We ran HSE on Cs2TaI2Br4 in #139 and found that its calculated E_g (direct) is 1.03 eV.

When LiFeGe2O6 in #15 is calculated with HSE, the calculated E_g (direct) is 4.10 eV.